Simulation summary

(0001) face of graphite, one impact of a neutral 48 eV Ar atom, incident along the normal, aimed at a point 0.1 Å from the middle of the widest gap between the top atoms, on a line that passes 1.32 Å from C at the top and 1.36 Å from C at the top, slab at 0 K; r2SCAN molecular dynamics (remark: one trajectory, not a mean); depth of the lowest point of the Ar trajectory below the topmost target atom (negative above it) -0.21 Å; r_min(projectile–C) over the trajectory 1.73 Å; maximum recoil energy Er,max of C slab atoms 3.67 eV